Computed values

Q: What does PBE give for the (11-20) surface of FeSb [P63/mmc] (8.0 Å film)?
A: The D(E) averaged from about 0.2 eV below to about 0.2 eV above E_F is 1.278 states/eV per atom, the spin polarization ratio near the Fermi energy is -61.96 % and the maximum spin magnetic moment on a single atom is 2.315 μB.

Task: estimate the LDA result for MoTiC [I-4m2, no. 119].
Answer: D(E) averaged from about 0.2 eV below to about 0.2 eV above E_F 0.597 states/eV per atom

Q: What does LDA give for GaSb (1 0 0) [I-4m2, no. 119] (16.3 Å thin film) (remark: doubtful)?
A: The D(E) averaged from about 0.2 eV below to about 0.2 eV above E_F is 0.426 states/eV per atom.

Task: estimate the r2SCAN result for α-Ta2C (10-10) [P-3m1, no. 164] (5.4 Å thin film).
Answer: D(E) averaged from about 0.2 eV below to about 0.2 eV above E_F 0.891 states/eV per atom